Calculated properties

[HSE06 hybrid DFT] Ce1 O6 Ti2 (11-20) (space group P-31m), 7.6 Å film: theoretical band gap = 3.46 eV; vs observed: bulk Ce1 O6 Ti2 (C2/m): band gap 2.7 eV
[MS-PBEl] Ba1 Cr1 Cu1 Te3 (space group P2₁/m) (remark: doubtful: so small a gap may close between the k-points): theoretical band gap = 0.02 eV
[r2SCAN meta-GGA] Pb3Ga3Ge2SbO14 (space group P321), neutral Ga vacancy, 46-atom cell, from the pure elements: formation energy = 8.76 eV
[HSE03] MgRh3In2 (space group P-3m1), (10-10) surface, 3.9 Å film (remark: doubtful: it includes the strain energy of another functional's geometry): surface energy = 1.84 J/m2
[WC] B2 C1 V5 (space group I4/mcm): density of states within about 0.4 eV of the Fermi level = 0.504 states/eV per atom
[r2SCAN meta-GGA] Ge1 Ni2 Zn3 (space group Fd-3m), substitutional Mn impurity at the Ni site, 1 in 8: substitution energy = 0.83 eV
[MS1] Fr2 H6 Pd1 (space group Fm-3m): mean electron effective mass = 1.10 m_e
[GGA-PBEsol] barium bismuthate (space group P-1), substitutional P impurity at the Bi site (site 2 of 2), 1 in 6: density of states within about 0.4 eV of the Fermi level = 0.075 states/eV per atom
[DD-r²SCANH] pyrochlore lutetium titanate (space group Fd-3m): median energy of the optical transitions = 9.114 eV
[HSE06 hybrid DFT] vanadium dioxide (010) (space group P-1), 10.0 Å film: largest spin moment on one atom = 1.556 μB
[r2SCAN meta-GGA] La1 Mg2 Pt1 (010) (space group Cmcm), 5.2 Å film: surface energy = 0.86 J/m2
[r²SCAN+rVV10] Sn4AsTe2S (space group P2/m), neutral S-on-Te antisite (site 1 of 2), 32-atom cell, from the pure elements: formation energy = -0.24 eV
[SOGGA] Hf1 Sn1 Zr1 (space group P31m): density of states within about 0.4 eV of the Fermi level = 0.582 states/eV per atom
[r²SCAN+D3(BJ)-ATM] Hf1 S2 Se2 Zr1 (space group P2₁/m): theoretical band gap = 0.97 eV
[r2SCAN meta-GGA] In3 S6 Sc1 (space group P2₁/m), neutral S monovacancy (site 5 of 6), 40-atom cell: theoretical widest gap near the Fermi level = 1.335 eV, theoretical gap between filled and empty levels = 0.000 eV
[HSE06 hybrid DFT] Cd2 S1 Te1 (11-20) (space group R3m), 8.7 Å film: ionization energy = 6.06 eV